r²SCAN + SOC gives V2CoIrSi2 (Pm, No. 6) a VB spin splitting of 0.00 meV, a linear-in-k valence-band spin-splitting parameter of 0.07 eV Å and a conduction-electron spin splitting of 0.00 meV.